Calculated properties

r²SCAN+rVV10 run on bare W(110), inhibitor layer of butylphosphonic acid (bound by BuPO3H2 → PC4H10O3* + ½ H2), 1.48 nm² cell, 0.7 molecules per nm² finished: average O-W bond length to the surface = 2.19 angstrom, mean fragment charge (Bader) for the largest adsorbed piece of a molecule = -0.74 e, change in the cell's dipole moment from the uninhibited surface (positive if its positive end points outward) = 0.65 e Å